Calculated properties

## Ga-site vacancy close to the SiO2/GaN(1-100) interface, 6.2 Å deep in GaN, measured from interface 2, 4-fold coordinated by N
HISS results
remark: one site in one model; the same calculation in HSE06 missed its lab check
0/-1 CTL relative to the GaN VBM: 1.66 eV
-1/-2 CTL relative to the GaN VBM: 2.43 eV
-2/-3 CTL relative to the GaN VBM: 2.90 eV

## O on N's site with added H near the interface of Si3N4 on the polar faces of GaN, 1.4 Å into the GaN from interface 1, the Ga face, (0001), of GaN against Si3N4
DFT-HSE06 results
remark: one site in one model; a metastable level; includes a wider rearrangement of the stack; this method missed its lab check
+1/0 CTL relative to the GaN VBM: 0.82 eV

## a Ga vacancy near the interface of Al2SiO5 on GaN(0001), 6.1 Å into the GaN from interface 1, the Ga face, (0001), of GaN against Al2SiO5, at a site bonded to 4 N
DFT-r2SCAN results
remark: one site in one model; the defect moves or rebonds away from this site; not converged with the cell's size; the same calculation in HSE06 missed its lab check
+3/+2 CTL relative to the GaN VBM: 0.43 eV

## an O vacancy near the interface of HfO2 on GaN(0001), 3.0 Å into the amorphous HfO2 from interface 1, the Ga face, (0001), of GaN against HfO2, at a site bonded to 3 Hf
HISS results
remark: one site in one model; one charge is only metastable; the glass itself may hold the carrier; the defect moves or rebonds away from this site; a lower structure may be missing; the same calculation in HSE06 missed its lab check
+2/0 CTL relative to the GaN VBM: 4.35 eV

## an O vacancy with added 2 H near the interface of Al2O3 on GaN(0001), 2.7 Å into the amorphous Al2O3 from interface 1, the Ga face, (0001), of GaN against Al2O3
DFT-r2SCAN results
remark: one site in one model; one charge is only metastable; the passivant doesn't stay bonded at the defect; the defect moves or rebonds away from this site; the same calculation in HSE06 missed its lab check
+3/+2 CTL relative to the GaN VBM: -0.43 eV